{"compound": "Nb4W2RuCu", "space_group": "R-3m, No. 166", "system": "Mo on the W site, site fraction 1/8", "method": "HSE06", "DOS within ~0.4 eV of EF [states/eV per atom]": 0.419}